We ran SevenNet-0+D3(BJ) (machine-learned potential) on Ge₂In₃O₁₄Sr₃Ta (space group P321, no. 150) and found that its shear modulus (VRH average) is 20.09 GPa, its Hill Young's modulus EH is 56.02 GPa, its C11 is 111.6 GPa, its C12 is 81.19 GPa, its C13 is 61.79 GPa and its C33 is 165.8 GPa.
We ran r2SCAN+SOC on C₂W (space group R3̄m, no. 166) (in the unit cell of WB₂) and found that its theoretical band gap Eg is 0.00 eV.